trigonal Fe5Co (space group #164); r2SCAN; lattice parameter a 2.432 Å; lattice parameter c 23.13 Å
orthorhombic KAlSeTe (space group #24); HSE06; formation enthalpy -1.06 eV per atom